Simulation summary

Formula; Space group; Theory; Mean linear thermal expansion coefficient at 300 K within the full quasi-harmonic approximation (r2SCAN) [×10⁻⁶ K⁻¹]; Proportion of the positive part of the thermal expansion coefficient α at 300 K cancelled by phonons with Grüneisen parameter γ < 0, from the r2SCAN functional [%]; Minimum principal CTE α_min at 300 K (r2SCAN) [×10⁻⁶ K⁻¹]; Maximum coefficient of linear thermal expansion in any direction at 300 K (r2SCAN) [×10⁻⁶ K⁻¹]
MgSb4O9; P2/c, No. 13; r2SCAN; 6.1; 6; -3.1; 12.5